Calculations on tetragonal FeNb₂ (I4/mmm, No. 139) with SevenNet-0 (machine-learned potential) (remark: doubtful: it relaxed to a cell whose proportions differ from the given one's by over 8%) yield a shear modulus (Hill average) of 35.88 GPa, a Young's modulus (Hill average) of 101.9 GPa, an elastic constant C11 of 264.5 GPa, an elastic constant C12 of 169.2 GPa, an elastic constant C13 of 197.9 GPa and an elastic constant C33 of 269.8 GPa. Calculations on BaSrCa2Ag2 (Amm2) (1 + 1 superlattice) with MACE-MPA-0 (machine-learned potential) yield a bulk modulus of 20 GPa. With GGA-PBEsol, we obtain for cubic AuGaHf (F4̄3m, No. 216) a formation energy of -0.53 eV per atom. With rMS-RPBEl, we obtain for monoclinic SSeTa (Cm, No. 8) a density of states within about 0.4 eV of the Fermi level of 0.458 states/eV per atom. Calculations on BaCo2GaAs (Cmme) (2 + 2 superlattice) with PET-OMat-S (machine-learned potential) yield a shear modulus (Hill average) of 31.37 GPa, a Young's modulus (Hill average) of 80.16 GPa, a Poisson's ratio (Hill average) of 0.278, a longitudinal speed of sound in a polycrystal of 3.936 km/s, a transverse speed of sound in a polycrystal of 2.184 km/s and an elastic Debye temperature of 266.0 K. With MS-B86bl, we obtain for cubic Nb₃Sb (Pm3̄n, No. 223) a formation energy of -0.37 eV per atom. With HSE06 hybrid DFT, we obtain for tetragonal CaIrPtSi₂ (P4/nmm, No. 129) a density of states within about 0.4 eV of the Fermi level of 0.291 states/eV per atom. With r2SCAN meta-GGA, we obtain for Ba4GeP (P4/mmm) a calculated band gap of 0.00 eV.